Simulation summary

crystal	space group	case	theory	result	measured
CuPt-ordered GaAs0.5P0.5 (11-20) surface	R3m	-	r²SCAN+rVV10	surface energy σ 0.93 J/m²	-
IrHoSi3 (102) surface	I4mm	-	r2SCAN	surface energy σ 1.52 J/m²	-
SnAg2SrS4	I222	-	r²SCAN+rVV10	G 17 GPa; modulus of elasticity in tension 45 GPa	-
Al2ZnGeN4	Pmn21	-	HSE06	calculated E_g^dir 4.42 eV	-
face-centered cubic Rh	-	-	r2SCAN	G 163 GPa; modulus of elasticity in tension 411 GPa	shear modulus 149 GPa, Young's modulus 386 GPa (fcc)
BaAgIn2Sn	I4mm	-	r2SCAN	⟨ε_2^inter⟩ (λ = 800–2500 nm) 22.9; average 700–1350 nm optical absorption per particle volume for a small spherical nanoparticle in water 4.74 μm² per μm³; average 400–700 nm optical absorption per particle volume for a small spherical nanoparticle in water 12.7 μm² per μm³	-
CsYO2	P63/mmc	-	r²SCANh, of the electrons alone, at long wavelengths	refractive index anisotropy (Δn) 0.040; index of refraction 1.916	-
InCa4Ge4	C2/c	-	r2SCAN	atomic volume 24.5 Å³/atom	-
ordered Ga0.5Al0.5Br2	Pnna	-	HSE06	net spin moment 0.00 Bohr magnetons per atom	-
WGeAs (20-1) surface	C2/m	-	r2SCAN	work function φ 4.92 eV	-
GaCd2Pd	F-43m	-	r2SCAN	net spin moment 0.00 Bohr magnetons per atom	-
ZrO2	Pca21	-	the Bethe-Salpeter equation (on r²SCAN's bands, from G0W0's gap)	calculated optical gap (first bright exciton, based on the G₀W₀ band gap) 5.43 eV	-
ordered Mg0.5Zn0.5S	I-42d	temperature: 300	r²SCAN+rVV10	phonon thermal conductivity along the c axis at 300 K from r2SCAN Boltzmann transport calculations 15.27 W/(m·K)	-
MgLi2Br4	Cmmm	-	r²SCAN+rVV10	bulk modulus B 25 GPa	-
ZnNiGeO4	P4122	-	Boltzmann equation in r²SCAN+U	wave-like tunneling fraction of the lattice thermal conductivity at 300 K from the Boltzmann transport equation with r2SCAN+U 2.50 %; average phonon linewidth-to-frequency ratio at 300 K from the Boltzmann transport equation with r2SCAN+U 1.13 %	-
tetragonal WMgSr2O6	-	gap: HSE06, wavelength: 532, thickness: 500	r²SCAN with independent particles and HSE06's gap, at long wavelengths	index of refraction n(λ → ∞) at the independent-particle level 2.03; independent-particle birefringence Δn in the long-wavelength limit 0.007	-